{"compound": "amorphous Sc2O3", "method": "DD-PBE0 on r²SCAN+rVV10 cells", "remark": "a learned potential made the glass", "calculated HOMO–LUMO gap including tail states [eV]": 6.14}
{"compound": "amorphous InGaZnO4", "method": "G0W0 from r²SCAN", "remark": "a learned potential made the glass; larger cells give narrower gaps", "calculated Eg (incl. band tails) [eV]": 2.95}
{"compound": "a-SnZnO_x (Sn:Zn = 1:1)", "method": "HISS", "remark": "a learned potential made the glass; not checked against measurements; larger cells give narrower gaps", "calculated Eg (incl. band tails) [eV]": 3.26}
{"compound": "a-In-Ga-Zn-O with an In:Ga:Zn atomic ratio of 1:3:2", "method": "DD-RSH-CAM (Thomas-Fermi range)", "remark": "a learned potential made the glass; this method's gaps are too wide, to judge by measurements; larger cells give narrower gaps", "calculated Eg (incl. band tails) [eV]": 4.75}
{"compound": "organosilicate glass (SiCOH) with two methyl groups to three Si", "method": "DD-PBE0 on r²SCAN+rVV10 cells", "remark": "the glass is a bond-switching model", "calculated HOMO–LUMO gap including tail states [eV]": 9.95}
{"compound": "amorphous Ge2As3Se5", "method": "DD-PBE0 on r²SCAN+rVV10 cells", "remark": "a learned potential made the glass", "calculated HOMO–LUMO gap including tail states [eV]": 1.85}
{"compound": "a-InZnO_x (In:Zn = 1:3)", "method": "HSE06 hybrid DFT", "remark": "a learned potential made the glass; this method's gaps are too narrow, to judge by measurements; larger cells give narrower gaps", "calculated Eg (incl. band tails) [eV]": 2.06}
{"compound": "phosphosilicate glass with one P to eight Si", "method": "HSE06 on r²SCAN+rVV10 cells", "remark": "the glass is a bond-switching model", "calculated HOMO–LUMO gap including tail states [eV]": 7.10}
{"compound": "am-MgSiO3", "method": "HSE06 on r²SCAN+rVV10 cells", "remark": "a learned potential made the glass", "calculated HOMO–LUMO gap including tail states [eV]": 5.57}
{"compound": "amorphous As2Se3", "method": "HSE06 on r²SCAN+rVV10 cells", "remark": "a learned potential made the glass", "calculated HOMO–LUMO gap including tail states [eV]": 2.00}
{"compound": "a-InGaO_x (In:Ga = 1:5)", "method": "DD-PBE0", "remark": "a learned potential made the glass; larger cells give narrower gaps", "calculated Eg (incl. band tails) [eV]": 4.31}
{"compound": "a-InZnO_x (In:Zn = 5:1)", "method": "HISS", "remark": "a learned potential made the glass; larger cells give narrower gaps", "calculated Eg (incl. band tails) [eV]": 2.76}
{"compound": "amorphous In-Ga-Zn oxide (In:Ga:Zn = 4:2:3)", "method": "G0W0 from r²SCAN", "remark": "a learned potential made the glass; larger cells give narrower gaps", "calculated Eg (incl. band tails) [eV]": 2.56}